GGA-PBEsol predicts that a neutral Zn-on-Cd antisite in CdZn2Te3 (space group P3m1) (24-atom cell, from the pure elements) has an energy of formation of -0.12 eV.

GGA-PBE predicts that a neutral Si-on-Ge antisite (site 4 of 4) in Ge4Si (space group C2/m) (30-atom cell, Si-rich) has an energy of formation of 0.05 eV.

GGA-PBEsol gives V_C^{×} in rhombohedral HgSnCO (space group No. 160) (64-atom cell, from the pure elements) (remark: doubtful: it includes the strain energy of another functional's geometry) an energy of formation of 0.29 eV.

GGA-PBE predicts that V_Al^{×} in orthorhombic In2AlN3 (space group No. 36) (24-atom cell, from the pure elements) has an energy of formation of 8.62 eV.

r²SCAN+D3(BJ) predicts that V_Te^{×} (site 3 of 3) in triclinic ordered Sb2Se0.5Te2.5 (space group No. 2) (30-atom cell, from the pure elements) (remark: doubtful: it includes the strain energy of another functional's geometry) has an energy of formation of 1.66 eV.

GGA-PBEsol predicts that V_Mg^{×} in monoclinic ordered Mg0.5Hg0.5Se (space group No. 8) (under +2% of biaxial strain in the (10-10) plane ({211} on the underlying cubic axes), 36-atom cell, from the pure elements) has an energy of formation of 4.55 eV.

When Ge (Fd-3m) is measured, the vacancy formation energy is 2.01 eV (from quenched-in thermal acceptors, quenching and annealing). Tersoff (force field) predicts that V_Ge^{×} in diamond-cubic Ge (space group No. 227) (32-atom cell, from the pure elements) has an energy of formation of 3.60 eV.

rev-vdW-DF2 predicts that V_Se^{×} (site 2 of 3) in trigonal TaMoSSe3 (space group No. 156) (24-atom cell, from the pure elements) (remark: doubtful: it includes the strain energy of another functional's geometry) has an energy of formation of 3.08 eV.

vdW-DF2 gives Si_Ge^{×} (site 8 of 8) in monoclinic ordered Si0.5Ge0.5 (space group No. 6) (32-atom cell, Si-rich) (remark: doubtful: it includes the strain energy of another functional's geometry) an energy of formation of -0.01 eV.

AM05 predicts that a neutral H interstitial in Cu (space group Fm-3m) (27-atom cell, from the pure elements) (remark: doubtful: it includes the strain energy of another functional's geometry) has an energy of formation of 0.38 eV.

PET-OMat-S (machine-learned potential) predicts that C_i^{×} in Nb2CSn MAX phase (space group No. 194) (32-atom cell, from the pure elements) has an energy of formation of 3.20 eV.

PET-MAD-S 1.6 (machine-learned potential) gives a neutral Th-on-Pt antisite in ThPt2 (space group Fd-3m) (24-atom cell, Pt-rich) an energy of formation of 6.23 eV.

GGA-PBE predicts that Sn_S^{×} in cubic SnS2 (space group No. 227) (24-atom cell, S-rich) has an energy of formation of 2.24 eV.

r²SCAN predicts that a neutral P vacancy (next to 3 Ca and 6 Li) in LiCaP (space group P31m) (27-atom cell, from the pure elements) has an energy of formation of 4.67 eV.

SevenNet-0 (machine-learned potential) gives a neutral O vacancy (site 1 of 2) in GeSiO4 (space group C2221) (24-atom cell, from the pure elements) an energy of formation of 4.25 eV.

GGA-PBEsol gives a neutral Ti vacancy in Hf2TiC3 (space group P-3m1) (24-atom cell, from the pure elements) an energy of formation of 9.36 eV.

MACE-MPA-0 (machine-learned potential) gives S_Te^{×} in a sheet of HfZrS3Te (36-atom cell, from the pure elements) an energy of formation of -0.94 eV.

PET-OMat-S (machine-learned potential) predicts that W_Ta^{×} in trigonal TaWMoP3 (space group No. 156) (24-atom cell, from the pure elements) has an energy of formation of 0.96 eV.

r²SCAN predicts that V_Zn^{×} (site 3 of 3) in trigonal ordered Mg0.5Zn0.5O (space group No. 156) (48-atom cell, from the pure elements) has an energy of formation of 5.41 eV.

GGA-PBEsol predicts that a neutral In-on-Al antisite in Al3InP4 (space group P-43m) (32-atom cell, from the pure elements) has an energy of formation of 0.79 eV.

WC predicts that a neutral H interstitial in rock-salt TiN (space group Fm-3m) (32-atom cell, Ti-rich) (remark: doubtful: it includes the strain energy of another functional's geometry) has an energy of formation of 2.17 eV.

GGA-PBE predicts that O_i^{×} in orthorhombic InGaZnO4 (space group No. 74) (28-atom cell, from the pure elements) (remark: doubtful: it includes the strain energy of another functional's geometry) has an energy of formation of 2.10 eV.

TPSS gives Sn_Hf^{×} in orthorhombic HfSnO4 (space group No. 65) (24-atom cell, from the pure elements) (remark: doubtful: it includes the strain energy of another functional's geometry) an energy of formation of 5.67 eV.

r²SCAN+D3(BJ) predicts that V_Se^{×} (site 2 of 4) in monoclinic WSSe (space group No. 6) (24-atom cell, from the pure elements) has an energy of formation of 3.27 eV.